Computed values

| Crystal | Symmetry | Case | Theory | Atomic volume [Å³ per atom] |
|---|---|---|---|---|
| AlCr4Mo | F-43m | +0.75% uniaxial strain along [110] | MS1 | 12.5 |